At the DFT-r2SCAN level, CaZrWO₆ [P-31c, no. 163] shows a shear modulus of 53.0 GPa, a Young's modulus of 137 GPa, a Poisson ratio of 0.29, a density of 5.64 g/cm³, a hydrostatic bulk modulus of 93.2 GPa and a universal anisotropy index of 1.0. At the DFT-r2SCAN level, MgIr8 [I4/mmm] shows a shear modulus of 182 GPa, a Young's modulus of 456 GPa, a Poisson ratio of 0.25, a density of 20.1 g/cm³, a hydrostatic bulk modulus of 307 GPa and a universal anisotropy index of 0.11. According to DFT-r2SCAN, FeRh₁₈Zn₁₀B₈ [P4/mbm, no. 127] has a shear modulus of 87.5 GPa, a Young's modulus of 232 GPa, a Poisson ratio of 0.32, a density of 9.82 g/cm³, a hydrostatic bulk modulus of 217 GPa and a universal anisotropy index of 0.17. At the DFT-r2SCAN level, LaIr6Ge3Si [P-6m2] shows a shear modulus of 106 GPa, a Young's modulus of 277 GPa, a Poisson ratio of 0.30, a density of 14.8 g/cm³, a hydrostatic bulk modulus of 232 GPa and a universal anisotropy index of 0.02. According to DFT-r2SCAN, Ca₂SnRuO₆ [P2₁/c, no. 14] has a shear modulus of 78.7 GPa, a Young's modulus of 205 GPa, a Poisson ratio of 0.30, a density of 5.51 g/cm³, a hydrostatic bulk modulus of 173 GPa and a universal anisotropy index of 0.21. According to DFT-r2SCAN, TiFeCo₂Ir₂Ga₂ [P-4m2, no. 115] has a shear modulus of 89.2 GPa, a Young's modulus of 235 GPa, a Poisson ratio of 0.32, a density of 11.8 g/cm³, a hydrostatic bulk modulus of 213 GPa and a universal anisotropy index of 1.0. According to DFT-r2SCAN, In₃Si₂₃ [Pm-3n, no. 223] has a shear modulus of 52.0 GPa, a Young's modulus of 130 GPa, a Poisson ratio of 0.25, a density of 3.11 g/cm³, a hydrostatic bulk modulus of 87.1 GPa and a universal anisotropy index of 0.03. At the r²SCAN+rVV10 level, C20H16Cl2N2O4Zn2 [P-1] shows a shear modulus of 7.2 GPa, a Young's modulus of 19.5 GPa, a Poisson ratio of 0.35, a density of 1.90 g/cm³, a hydrostatic bulk modulus of 14.6 GPa and a universal anisotropy index of 6.5. At the DFT-r2SCAN level, cubic antiperovskite Ca₃PbO shows a shear modulus of 50.4 GPa, a Young's modulus of 117 GPa, a Poisson ratio of 0.16, a density of 5.04 g/cm³, a hydrostatic bulk modulus of 58.0 GPa and a universal anisotropy index of 0.05. According to DFT-r2SCAN, Mg₂Au₂Ga₃ [C2/m, no. 12] has a shear modulus of 25.0 GPa, a Young's modulus of 68.1 GPa, a Poisson ratio of 0.36, a density of 8.48 g/cm³, a hydrostatic bulk modulus of 81.8 GPa and a universal anisotropy index of 0.63. According to r²SCAN+rVV10, SrCoB [P4/nmm, no. 129] has a shear modulus of 31.4 GPa, a Young's modulus of 79.8 GPa, a Poisson ratio of 0.27, a density of 4.55 g/cm³, a hydrostatic bulk modulus of 53.3 GPa and a universal anisotropy index of 7.5. At the r²SCAN+rVV10 level, InSn2Bi [Pmmn] shows a shear modulus of 24.6 GPa, a Young's modulus of 64.0 GPa, a Poisson ratio of 0.30, a density of 8.28 g/cm³, a hydrostatic bulk modulus of 53.9 GPa and a universal anisotropy index of 1.7. At the DFT-r2SCAN level, Cu12GaAl3 [P4/mmm] shows a shear modulus of 48.6 GPa, a Young's modulus of 132 GPa, a Poisson ratio of 0.35, a density of 7.84 g/cm³, a hydrostatic bulk modulus of 151 GPa and a universal anisotropy index of 4.7. At the r²SCAN+rVV10 level, FeCH₃PO₃·H₂O [P2₁, no. 4] shows a shear modulus of 10.1 GPa, a Young's modulus of 26.6 GPa, a Poisson ratio of 0.31, a density of 2.41 g/cm³, a hydrostatic bulk modulus of 19.4 GPa and a universal anisotropy index of 4.1. At the r²SCAN+rVV10 level, C₁₂H₁₇ClFNO [P2₁, no. 4] shows a shear modulus of 5.5 GPa, a Young's modulus of 14.7 GPa, a Poisson ratio of 0.34, a density of 1.42 g/cm³, a hydrostatic bulk modulus of 14.2 GPa and a universal anisotropy index of 0.97. According to DFT-r2SCAN, Bi₃Zn₂Ta₃O₁₄ [R-3m, no. 166] has a shear modulus of 80.1 GPa, a Young's modulus of 208 GPa, a Poisson ratio of 0.30, a density of 8.96 g/cm³, a hydrostatic bulk modulus of 170 GPa and a universal anisotropy index of 0.10.